Computed values

[r2SCAN meta-GGA] chromite (FeCr2O4): atomization energy per atom = 5.43 eV/atom
[r2SCAN meta-GGA] barium nickel tetrafluoride in Cmc21, no. 36: atomization energy per atom = 4.94 eV/atom
[r2SCAN meta-GGA] antifluorite lithia: atomization energy per atom = 3.97 eV/atom [measured: cohesive energy 4.033 eV per atom]
[r2SCAN+rVV10] cubic rubidium hexabromostannate(IV): atomization energy per atom = 2.96 eV/atom
[AFQMC] indium trichloride in C2/m, no. 12, structure relaxed with r2SCAN+rVV10: atomization energy per atom = 3.05 eV/atom [measured: cohesive energy 2.92 eV per atom (heats of formation)]
[r2SCAN+rVV10] Cs2CuNbSe4 in Fddd, no. 70: atomization energy per atom = 4.07 eV/atom
[r2SCAN meta-GGA] monoclinic thorium dicarbide: atomization energy per atom = 7.45 eV/atom [measured: cohesive energy 7.35 eV per atom (monoclinic, atomization energy from thermochemical data at 298 K)]
[r2SCAN meta-GGA] tetragonal thallium monoselenide: atomization energy per atom = 2.68 eV/atom
[r2SCAN+rVV10] La3Se4 in I-43d, no. 220: atomization energy per atom = 5.68 eV/atom
[r2SCAN+rVV10] α-Sn in Fd-3m: atomization energy per atom = 3.47 eV/atom [measured: cohesive energy 3.12 eV per atom (α)]
[r2SCAN meta-GGA] Ba3P3O10Cl in Pca21, no. 29: atomization energy per atom = 5.65 eV/atom
[r2SCAN+rVV10] Ruddlesden–Popper Sr3Ti2O7 in I4/mmm: atomization energy per atom = 6.43 eV/atom
[r2SCAN meta-GGA] Nb4AlC3 in P63/mmc, no. 194: atomization energy per atom = 7.16 eV/atom
[r2SCAN+rVV10] Ta4AlC3 in P63/mmc, no. 194: atomization energy per atom = 8.21 eV/atom
[r2SCAN+rVV10] demicheleite-(I) (bismuth sulfide iodide) in Pnma, no. 62: atomization energy per atom = 2.86 eV/atom
[AFQMC] antifluorite Li2Se in Fm-3m, on the r2SCAN structure: atomization energy per atom = 3.43 eV/atom [measured: cohesive energy 224 kcal/mol (298 K)]